{"compound": "Na2In2GeS6", "space_group": "Cc", "method": "vdW-DF2", "formation energy [eV/atom]": -0.8}